Calculated properties

## Ruddlesden-Popper strontium orthotitanate in #139, +1.5% biaxial strain in the (110) plane, other dimensions held
r2SCAN results
E(ε) − E(0): 5.639 meV/atom
⟨σ$_{∥}$⟩ (tension positive): 4.582 GPa

## Te2SeSO8 in Cm, +1% biaxial strain in the (010) plane
r2SCAN results
E(ε) − E(0): 0.634 meV/atom
⟨σ$_{∥}$⟩ (tension positive): 0.638 GPa